r2SCAN+rVV10 run on 5-atom Fe cluster on the bare ZrN(100) surface, unreacted with the surface (remark: this method missed its lab check; its magnetic state differs between methods; the flat form isn't level) finished: E(heaped or upright) − E(flat-lying) = -0.59 eV